Computed values

With optB86b-vdW, we obtain for AuCu4Hf in F-43m (pressurized to 4 GPa) a volume of 13.4 Å3/atom. Calculations on C49 Ge2Hf (uniaxial [001] strain of +2%, laterally clamped) with r2SCAN+SOC yield a calculated energy band gap of 0.00 eV. Experimentally, unstrained Ge2Hf (Cmcm) has a band gap of 0 eV (a metal, no gap). With PET-OMat-S (machine-learned potential), we obtain for BaS3Sr2 in Immm a bulk modulus B0 of 45 GPa. With rev-vdW-DF2, we obtain for GaH2N in R3m a volume of 10.5 Å3/atom. Calculations on scheelite CaO4W (pressurized to 6 GPa) with WC yield a calculated energy band gap of 4.23 eV. Calculations on Mg8NiRh3 in C2/m with r2SCAN+rVV10 yield a volume of 16.7 Å3/atom. Calculations on Br6K2PTl in R-3 with AM05 yield a calculated min. direct gap of 1.403 eV. With r²SCAN, we obtain for Au3InSb2 in I4/mmm an a of 3.982 Å, a length of lattice vector c of 17.50 Å, a calculated density of 11.36 g/cm³, a mean nearest-neighbour distance of 2.782 Å, a minimum first-shell coordination distance d_min of Au of 2.740 Å and a first-shell Au bond distance (max.) of 3.013 Å. Calculations on Hf2InW in P4/mmm with HSE06 (remark: without LO-TO splitting) yield a highest-frequency Γ mode without LO–TO splitting of 176 cm-1. With HSE06, we obtain for Ag3S2TaTe2 in C2 (cell parameters taken from Ag3BiS2Te2) a calculated energy band gap of 1.31 eV. With LDA, we obtain for Nb2PtPd3 in Pmm2 an electronic density of states near the Fermi level (within about 0.2 eV) of 0.611 states/eV per atom. With MACE-MPA-0 (machine-learned potential), we obtain for C2InSnY6 in Fm-3m (cell parameters taken from Y6SnGeC2) (remark: without LO-TO splitting) a highest-frequency Γ mode without LO–TO splitting of 464 cm-1. With HSE06, we obtain for Ta3Sn in Pm-3n an electronic density of states near the Fermi level (within about 0.4 eV) of 0.793 states/eV per atom and a maximum phonon frequency at Γ (simulation cell) of 212.3 cm-1. Calculations on FeO3V in R3 with r²SCAN yield an electronic density of states near the Fermi level (within about 0.2 eV) of 0.477 states/eV per atom, an electron spin polarization in an energy window around EF of 20.56 % and a max. atomic spin moment ms of 3.897 Bohr magnetons. With HSE06, we obtain for Ir5PTi in P4/mmm (cell parameters taken from TiPt5P) an electronic density of states near the Fermi level (within about 0.2 eV) of 0.333 states/eV per atom. With LAK, we obtain for IrSi2Ti2 in Immm a formation energy per atom of -0.85 eV atom⁻¹. Calculations on alpha-HgS (biaxial ε∥ = +3%, (0001) plane) with PET-OMAD-S+D3(BJ) (machine-learned potential) yield a lowest zone-center optical phonon frequency (negative if imaginary) of 34.44 cm-1. With PBEsol, we obtain for Au3FrS2 in P-3m1 a CBM effective mass of 0.33 mₑ. Calculations on Ca2Mg2SiGe5 in Pm with r²SCAN yield a volume of 24.0 Å3/atom. With PBEsol, we obtain for AsO3Sc in R3m a static k value of 9.9. With WC, we obtain for KNaCa2Cl2Br4 in Amm2 (remark: doubtful: it includes the strain energy of another functional's geometry) an energy of mixing ΔE_mix (reference states: KCaClBr2 and NaCaClBr2, both in space group Cmcm) of 2.291 meV per atom. With PET-MAD-S 1.6 (machine-learned potential), we obtain for PtWZr6 in I4/mmm (uniaxial strain ε = -0.8% along [110]) an elastic strain energy of 0.422 meV per atom and a stress along the uniaxial loading direction (positive for tension) of -0.814 GPa. With PET-MAD-S 1.6 (machine-learned potential), we obtain for N4Si2SrZn in I-4 a G_VRH of 73.91 GPa, a Hill Young's modulus EH of 191.4 GPa, a single-crystal elastic constant C11 of 299.0 GPa, a single-crystal elastic constant C12 of 88.81 GPa, a single-crystal elastic constant C13 of 128.1 GPa and a single-crystal elastic constant C33 of 161.4 GPa. Calculations on B2 AlNi (under +4.5% shear between [001] and [110]) with r²SCAN yield an electronic density of states near the Fermi level (within about 0.2 eV) of 0.405 states/eV per atom, a mean Fermi speed of 7.165 10⁵ m/s, an elastic strain energy of 10.56 meV per atom and a shear stress of 6.324 GPa.